DFT results

## Ge4SeTe3 (space group Pm), +1.6% uniaxial strain along [100], other dimensions held
DFT (LDA) results
E(ε) − E(0): 1.173 meV atom⁻¹
longitudinal stress in uniaxial tension (+) or compression (−): 1.180 GPa
directional harmonic mean hole mass ⟨1/mh*⟩⁻¹: 0.198 m₀